r2SCAN with HSE06 band edges run on strontium tellurate (Pbcn, #60), N dopant on an O site (NO), 8d site (0.19, 0.46, 0.57) finished: number of unpaired electrons per defect of charge +1 = 0.00, number of unpaired electrons per defect of charge 0 = 1, number of unpaired electrons per defect of charge -1 = 0.00
r2SCAN with HSE06 band edges run on zinc-blende Ge0.5Si0.5, Ni dopant on a Ge site (NiGe) (remark: further charges may be stable) finished: number of unpaired electrons per defect of charge 0 = 0.00, number of unpaired electrons per defect of charge -1 = 1, number of unpaired electrons per defect of charge -2 = 0.00
r2SCAN with HSE06 band edges run on barium calcium tungstate (I4/m, #87), W on the Ca site (WCa) (remark: further charges may be stable) finished: number of unpaired electrons per defect of charge +4 = 0.00, number of unpaired electrons per defect of charge +3 = 1
r2SCAN with HSE06 band edges run on BaNiO2 (Cmcm), Cl on O's site finished: number of unpaired electrons per defect of charge +1 = 0.00, number of unpaired electrons per defect of charge 0 = 1, number of unpaired electrons per defect of charge -1 = 0.00
r2SCAN with HSE06 band edges run on Y3ScO6 (Ia-3), Sc on Y's site finished: number of unpaired electrons per defect of charge +2 = 0.00, number of unpaired electrons per defect of charge +1 = 1, number of unpaired electrons per defect of charge 0 = 0.00, number of unpaired electrons per defect of charge -1 = 1
r2SCAN+rVV10 with HSE06 band edges run on ordered Mg0.2Cd0.8Se (I-4, #82), Li dopant on a Cd site (LiCd) finished: number of unpaired electrons per defect of charge +1 = 0.00, number of unpaired electrons per defect of charge 0 = 1, number of unpaired electrons per defect of charge -1 = 0.00
r2SCAN with HSE06 band edges run on Mg4TiN4 (P-1), Al on Ti's site (remark: further charges may be stable) finished: number of unpaired electrons per defect of charge 0 = 1, number of unpaired electrons per defect of charge -1 = 0.00
r2SCAN+rVV10 with HSE06 band edges run on Cs1 Se3 Sn1 (P-1, #2), Cl dopant on a Se site (ClSe), atomic position 2i: 0.34, 0.21, 0.95 finished: number of unpaired electrons per defect of charge +1 = 0.00, number of unpaired electrons per defect of charge 0 = 1, number of unpaired electrons per defect of charge -1 = 0.00
r2SCAN with HSE06 band edges run on Na2PdO2 (Immm), Na on Pd's site finished: number of unpaired electrons per defect of charge 0 = 1, number of unpaired electrons per defect of charge -1 = 0.00
r2SCAN with HSE06 band edges run on rosiaite-type calcium metaantimonate, La dopant on a Ca site (LaCa) (remark: further charges may be stable) finished: number of unpaired electrons per defect of charge +1 = 0.00, number of unpaired electrons per defect of charge 0 = 1
r2SCAN with HSE06 band edges run on defect chalcopyrite ZnGa2Se4 (I-4), Mn on Zn's site (remark: further charges may be stable; Its formation energy is below zero at every Fermi level, so either the crystal takes up this defect in bulk, or a competing phase that would limit it isn't listed) finished: number of unpaired electrons per defect of charge 0 = 5
r2SCAN with HSE06 band edges run on scheelite lutetium niobate, Cl dopant on an O site (ClO) finished: number of unpaired electrons per defect of charge +1 = 0.00, number of unpaired electrons per defect of charge 0 = 1, number of unpaired electrons per defect of charge -1 = 0.00
r2SCAN with HSE06 band edges run on ordered AgGaTe0.5S1.5 (C2, #5), Ga-site vacancy (VGa) finished: number of unpaired electrons per defect of charge +1 = 0.00, number of unpaired electrons per defect of charge 0 = 1, number of unpaired electrons per defect of charge -1 = 0.00, number of unpaired electrons per defect of charge -2 = 1, number of unpaired electrons per defect of charge -3 = 0.00
r2SCAN with HSE06 band edges run on Zn2SnSiAs4 (I-4), Ni on Sn's site (remark: further charges may be stable) finished: number of unpaired electrons per defect of charge +2 = 0.00, number of unpaired electrons per defect of charge +1 = 1, number of unpaired electrons per defect of charge -2 = 2
r2SCAN with HSE06 band edges run on B2AsP (P-4m2), P on B's site finished: number of unpaired electrons per defect of charge +2 = 0.00, number of unpaired electrons per defect of charge +1 = 1, number of unpaired electrons per defect of charge 0 = 0.00
r2SCAN with HSE06 band edges run on monoclinic CaGe2O5, Li dopant on a Ca site (LiCa) (remark: further charges may be stable) finished: number of unpaired electrons per defect of charge 0 = 1, number of unpaired electrons per defect of charge -1 = 0.00
r2SCAN with HSE06 band edges run on low carnegieite (NaAlSiO4), Na-site vacancy (VNa), Wyckoff site 4a, x = 0.02, y = 0.05, z = 0 (remark: further charges may be stable) finished: number of unpaired electrons per defect of charge 0 = 1, number of unpaired electrons per defect of charge -1 = 0.00
r2SCAN with HSE06 band edges run on beta-sodium gallate, Mg dopant on a Ga site (MgGa) (remark: further charges may be stable) finished: number of unpaired electrons per defect of charge 0 = 1, number of unpaired electrons per defect of charge -1 = 0.00
r2SCAN with HSE06 band edges run on Cs1 H3 Mg1 (R-3m, #166), Al dopant on a Mg site (AlMg), Wyckoff 3b, (x, y, z) = (0, 0, 0.5) (remark: further charges may be stable) finished: number of unpaired electrons per defect of charge +1 = 0.00, number of unpaired electrons per defect of charge 0 = 1
r2SCAN with HSE06 band edges run on Ag3 F6 Na3 O6 W2 (R-3, #148), Na-site vacancy (VNa), Wyckoff site 3a, x = 0, y = 0, z = 0 (remark: further charges may be stable) finished: number of unpaired electrons per defect of charge 0 = 1, number of unpaired electrons per defect of charge -1 = 0.00
r2SCAN with HSE06 band edges run on columbite-type magnesium metavanadate, Mg-site vacancy (v_Mg) finished: number of unpaired electrons per defect of charge +4 = 0.00, number of unpaired electrons per defect of charge +3 = 1, number of unpaired electrons per defect of charge +2 = 2, number of unpaired electrons per defect of charge -2 = 0.00
r2SCAN with HSE06 band edges run on calcium hafnium sulfide (Pnma, #62), Hf interstitial (Hf_i) (remark: further charges may be stable) finished: number of unpaired electrons per defect of charge +4 = 0.00, number of unpaired electrons per defect of charge +3 = 1, number of unpaired electrons per defect of charge +1 = 1, number of unpaired electrons per defect of charge 0 = 0.00
r2SCAN with HSE06 band edges run on Cd1 O6 Rb2 Se2 (R-3m, #166), O-site vacancy (VO) finished: number of unpaired electrons per defect of charge +2 = 0.00, number of unpaired electrons per defect of charge +1 = 1, number of unpaired electrons per defect of charge 0 = 0.00, number of unpaired electrons per defect of charge -1 = 1, number of unpaired electrons per defect of charge -2 = 0.00
r2SCAN+rVV10 with HSE06 band edges run on Na3SmBr6 (R-3), interstitial Na (remark: further charges may be stable) finished: number of unpaired electrons per defect of charge +1 = 0.00, number of unpaired electrons per defect of charge 0 = 1